Simulation summary

Task: estimate the r2SCAN+rVV10 result for K3InSe3 (space group C2/m).
Answer: band center ε_4p − E_VBM of occupied Se states -0.95 eV

Task: estimate the r2SCAN+rVV10 result for GaNaP2Se6 (space group P-31c, no. 163).
Answer: in-plane (ab) electron effective mass 0.26 m₀ and effective electron mass in the c direction 0.34 m₀